At the r2SCAN level, Pd₂CuIn (space group P4/mmm) shows a density of 10.61 g/cm3, a mean nearest-neighbour (NN) spacing of 2.750 Å, an a-axis lattice constant of 4.066 Å, a c of 3.704 Å and a mean Pd-site bond distance (CN = 12) of 2.792 Å.
At the PET-OMAD-S (machine-learned potential) level, YBiS (space group P4/nmm) shows a polycrystalline shear modulus in the Voigt-Reuss-Hill approximation of 34.46 GPa, an E_Hill of 88.88 GPa, a highest phonon frequency at q = 0 for the cell used in the calculation of 278.0 cm-1, a Poisson's ratio (Hill) of 0.289, a v_L (polycrystal) of 3.968 km/s and a polycrystalline shear wave velocity of 2.160 km/s.
At the AM05 level, HfZrSbAs (space group P-3m1) (remark: doubtful: it includes the strain energy of another functional's geometry) shows a configurational energy (P-6m2 ordering taken as zero) of 1.609 meV atom⁻¹.
According to r2SCAN, SrCuSBr (space group P4/nmm) (remark: doubtful) has a harmonic average of the effective mass of holes over crystal directions of 1.125 m0.
At the PET-OMat-S (machine-learned potential) level, Rh₃NiAl₆ (space group Amm2) shows a frequency of the lowest Γ-point optical mode (negative values denote imaginary frequencies) of 63.48 cm-1.
At the PBEsol+DMFT level, YRh₂B₂C (space group I4/mmm) shows a max. long-lived d moment (PM state) of 0.039 Bohr magnetons, a largest equal-time local magnetic moment of any d shell of 1.226 Bohr magnetons and a quasiparticle mass enhancement of 1.062.
At the PBEsol level, La2AlGaO6 (space group R-3) shows a CBM effective mass of 1.40 m0.
According to PBEsol, Nb₂CrMo (space group P4/mmm) (remark: without LO-TO splitting) has a highest Γ-point phonon frequency of 275 cm-1.
At the mBEEF level, Ti₄CuNi (space group P4/mmm) shows a calculated bandgap of 0.00 eV.
According to HISS, Co₂Te (space group Cmcm) has a net spin moment of 1.28 Bohr magnetons per atom.
At the r2SCAN-L level, NiCu (space group Pm-3m) shows a calculated bandgap of 0.00 eV.
At the PBEsol level, Mg₄S₂SeTe (space group P3m1) ((0001) in-plane biaxial strain of +1%) shows a V/N of 26.1 Å3/atom.
According to r2SCAN, CoPtPd₂Si₅ (space group P3m1) (+3% axial strain in the [0001] direction) has an a-axis lattice constant of 3.696 Å, a c of 11.68 Å, a density of 7.297 g/cm3, a mean nearest-neighbour (NN) spacing of 2.349 Å, a smallest first-neighbour distance of cobalt of 2.169 Å and a maximum first-shell Co–neighbour separation r_max of 2.666 Å.
At the B3PW91 level, Ba2HfSTe2Se (space group Immm) shows a calculated bandgap of 1.22 eV.
According to r2SCAN, WZnGa₂ (space group I-4m2) (remark: doubtful: differences from other cells or methods may come from unequal k-meshes, smearings or other settings) has a bulk modulus K of 165 GPa.
According to PBEsol, CaCoSn (space group P4/nmm) has a DOS near E_F (about ±0.2 eV) of 0.753 states/eV per atom, a spin polarisation in the vicinity of the Fermi level of 18.30 %, a highest spin magnetic moment among all atomic sites of 0.565 Bohr magnetons, an E_MAE (easy axis > 0) of -0.020 meV atom⁻¹, a K_u of -0.149 MJ/m³ and an atomic orbital magnetic moment (most magnetic element) of 0.039 Bohr magnetons.